{"formula": "alpha-quartz SiO₂", "case": "pair made of Ga on the Si site and a K interstitial defect (Ga_Si–Kᵢ), charge 0, atom: K with 8 O at 2.38 to 3.09 Å, 1 Ga at 2.98 Å and 1 Si at 2.98 Å, part of the defect", "xc": "r2SCAN ΔSCF", "remark": "such values missed their lab check, which had only other elements", "K 2p core-level binding energy shift relative to interstitial K in charge state +1 [eV]": -1.08, "initial-state component of the K 2p XPS chemical shift, referenced to the potassium interstitial in the +1 charge state [eV]": -1.06, "final-state screening term in ΔE_B(K 2p) relative to K_i(q = +1) [eV]": -0.02}